[PET-OMat-S (machine-learned potential)] Fe6PtNi5 in P4/mmm, tetragonal: elastic tensor component C44 = 120.6 GPa
[PBEsol] GaAlAs2 in P3m1, trigonal, on the lattice of GaAlP2 (remark: without LO-TO splitting): highest phonon wavenumber at q = 0 (without LO–TO splitting) = 426 1/cm
[PBEsol] VPtTe4 in P2/m, monoclinic, at 6 GPa: net magnetization = 0.26 μB/atom
[PBEsol] RuAgCu in P3m1, trigonal: D(E) averaged from about 0.2 eV below to about 0.2 eV above EF = 0.930 states/eV per atom
[LDA] Ga2NAs in P3m1: formation energy = -0.21 eV per atom
[rev-vdW-DF2] W2MoReS8 in P-6m2, +1.5% shear strain between [1-100] and [11-20]: theoretical E_gap = 0.00 eV
[PBE] AuAgSn3 in C2, monoclinic: formation energy = 0.02 eV per atom
[GW (G0W0 from PBE)] Zn3SeTe2 in P3m1: theoretical Eg^dir = 1.046 eV